crystal & space group & system & theory & remark & result \\
\hline
fluorinated wurtzite ZnO(10-10), with 11.9 F per nm² & - & C atom (bonded to 3 H and Si; one of 3 alike) of intact adsorbed SiMe3Cl, coverage 0.75 per nm² & PBEsol ΔSCF on r2SCAN+rVV10 geometries & its lab check passed, but had no case like this; the surface is metastable, as it has a lower form; at best metastable, as a reacted form is lower; a bond of the surface opens & BE(C 1s) relative to E$_{vac}$ of the surface prior to adsorption (single-line experimental calibration) 290.63 eV \\
Ag substitutional at the Mo site of freestanding single-layer 2H-MoSe$_{2}$ & - & - & dielectric-dependent range-separated hybrid r2SCAN & such values missed their lab check & (+/0) charge transition level above the VBM 0.54 eV; (+/0) charge transition level below the CBM 1.90 eV; CTL (+1/0) w.r.t. vacuum -5.45 eV; (0/-) charge transition level above the VBM 1.57 eV; (0/-) charge transition level below the CBM 0.86 eV; CTL (0/-1) w.r.t. vacuum -4.41 eV \\
reaction Ru(PhEt)(chd)* + O* → Ru(cyclo[C(CHCH3)CHCHCHCHCH])(chd)* + OH* on Ru(10-11) & - & PhEt: ethylbenzene, chd: 1,3-cyclohexadiene & harmonic transition-state theory on optB88-vdW//rev-vdW-DF2 & the same calculation in rev-vdW-DF2 missed its lab check on barriers; an adsorbate's ring lies on the surface, and has nearly left its metal & base-10 logarithm of the per-site reverse rate constant in s⁻¹ at 300 °C and unit coverages -24.0 \\
baddeleyite (zirconium dioxide) & - & Ca substitutional on Zr, charge -1, spin 1/2, about C1 symmetry, nucleus: Ca with 7 O at 2.21 to 2.42 Å, part of the defect, 2.28 Å from the atom with the most spin & DD-PBE0 on HSE06 geometries & this charge is never the stable one; the isotropic part lacks core polarization & a$_{iso}$ for calcium-43 2.59 MHz; anisotropic ⁴³Ca hyperfine constant b (A∥ = a + 2b) -0.12 MHz \\
rutile SnO2 & P42/mnm & Nb on Sn's site next to Zn on Sn's site, in its lowest form at each charge & HSEsol & the supercell may bias an open shell's anisotropy; not checked against measurements & dE_f/dε_∥ ((001) biaxial strain, tension positive, charge state +1, E$_{F}$ = E$_{VBM}$) -24 meV/%; dE_f/dε for uniaxial stress ∥ [100] (ε > 0 in tension, q = +1, E$_{F}$ = E$_{VBM}$, min. over orientations) -11 meV/%; max ∂E$_{form}$/∂ε for [100] uniaxial stress, tension positive, maximum taken over orientations, charge state q = +1, ε$_{F}$ = VBM 1 meV/% \\
clean hexagonal La$_{2}$O$_{3}$(0001) surface & - & reaction La* + HfCl4(g) → [1 Hf in La's place, with 1 Cl adsorbed]* + LaCl3(g) at a top La atom (originally bonded to 6 O), 1.20 nm² cell & ωB97M-V//r2SCAN+rVV10 & not checked against measurements & conversion reaction energy -0.76 eV \\
zinc-blende SiGe & F-43m & P on Ge's site next to a vacancy of Si, an ordered alloy, charge +1, C3v symmetry, local vibrational mode: the only one, 2-fold degenerate & r2SCAN meta-GGA & - & mode frequency (harmonic) 436 cm⁻¹; harmonic wavenumber for a supercell of 64 lattice sites with single-k-point sampling 441 cm⁻¹ \\
oxygen vacancy near the GeO$_{2}$/Ge(110) interface & - & 0.3 Å into the amorphous GeO2 from interface 1, at a site bonded to 2 Ge & r2SCAN meta-GGA & one site in one model; one charge is only metastable; a charge may be bound only by the small cell; the same calculation in HSE06 missed its lab check & (0/-2) charge transition level above the Ge VBM 0.76 eV \\
ferroelectric lithium tantalate & No. 161 & Ag substitutional on Li & G0W0 from r2SCAN + r2SCAN relaxation energies & less sure for a partly filled d or f shell; a charge may not be stable; the host's gap is unsure; not converged with the cell's size; not checked against measurements & (4+/3+) charge transition level above the VBM 0.88 eV; (+/0) charge transition level above the VBM 1.70 eV \\
θ-aluminum oxide & - & Mg substitutional on Al complexed with a Ga substitutional on Al, charge +1, spin 1, on the Al site with 4 O at a mean 1.77 Å and the Al site with 6 O at a mean 1.93 Å, about C1 symmetry, nucleus: Al with 4 O at 1.73 to 1.83 Å, 3.56 Å from the atom with the most spin & HSE06 hybrid DFT & - & quadrupole coupling constant C$_{Q}$(²⁷Al) 10.4 MHz; EFG asymmetry parameter η 0.36; N↑ − N↓ in the atom's Voronoi cell -0.004 electrons; net s-electron spin within the atom's projector augmented-wave sphere -0.003 electrons; net p-electron spin within the atom's projector augmented-wave sphere -0.005 electrons; d-orbital spin population in the atom's PAW sphere 0.001 electrons \\
gas-phase dissociative ionization e⁻ + SnCl3(hfac) → SnCl3⁺ + hfac + 2 e⁻ & - & hfac: hexafluoroacetylacetonato & ωB97M-V//ωB97X-D3(BJ) & not checked against measurements & thermochemical reaction threshold ΔE(0 K) 11.70 eV \\
H interstitial in amorphous In-Sn-Zn-O (In:Sn:Zn = 3:1:2) & - & - & r2SCAN meta-GGA & a learned potential made the glass; not checked against measurements; the RPA puts such levels lower in energy & sample-to-sample standard deviation of the transition level ε(+1/-1) between the lowest-energy sites of the respective charge states, with only the hydride counted at q = -1 0.09 eV \\
amorphous oxide with a metal composition of In:Ga:Zn = 1:1:2 & - & O atom (neighbours Ga at 1.82 Å (which has 3 O), Zn at 1.90 Å (4 O), Zn at 1.98 Å (5 O); 5.04 Å from the defect) at an O vacancy (charge +1; the missing O was bonded to 2 Ga and 1 Zn; nearest metals Ga at 1.9 Å, Zn at 2.3 Å, Ga at 2.4 Å, Zn at 3.1 Å and Ga at 3.5 Å) & LAK on r2SCAN geometries & a learned potential made the glass; this form is never the stable one in HSE06 & s-channel spin population in the atom's projector augmented-wave sphere 0.005 electrons; α minus β p-electron population in the atom's PAW sphere 0.051 electrons \\
In2O3 (Ia-3) with H on 1.04% of the O sites (4.8×10²⁰ cm⁻³) & - & periodic array of neutral dopants, at the undoped r2SCAN lattice, no spin-orbit coupling & LAK on r2SCAN geometries & not checked against measurements & Fermi level relative to the conduction band minimum of the undoped host at the same electron concentration with a jellium background 0.814 eV \\
O-modified Al(111) (7.3 O nm⁻² added to the bare surface) & - & recoil ejection of O from the surface, kick along the outward normal to the O atom, which has 3 O-Al bonds to the surface and is outermost, 0.83 nm² cell at 0 K, one trajectory after a recoil of 10.56 eV & r2SCAN molecular dynamics & - & vertical rise Δz of O at 4.87 fs 0.54 angstrom; vertical rise Δz of O at 10.37 fs 1.07 angstrom; vertical rise Δz of O at 15.98 fs 1.51 angstrom; vertical rise Δz of O at 24.37 fs 2.04 angstrom; vertical rise Δz of O at 34.43 fs 2.57 angstrom; vertical rise Δz of O at 44.12 fs 3.01 angstrom \\
polar orthorhombic (Pca21) Hf0.5Zr0.5O2 with Ge on 3.12% of the cation sites and Ce on 3.12% of the cation sites & - & stress-free, one quasi-random Hf15Zr15GeCeO64 cell, uniform polarization reversal with the polar and spacer layers swapping roles & r2SCAN+rVV10 & not checked against measurements; another path to the same state is lower & ferroelectric switching energy barrier 77.6 meV per formula unit \\